Simulation summary

formula	symmetry	system	theory	result
monoclinic Ag2HgSiSeTe3	No. 8	-	r2SCAN	electron effective mass 0.11 m0
GaB5P6	P3m1	-3% biaxial strain in the (10-10) plane	GFN1-xTB (tight binding)	E_strain 26.36 meV atom⁻¹; mean in-plane stress (negative in compression) -11.04 GPa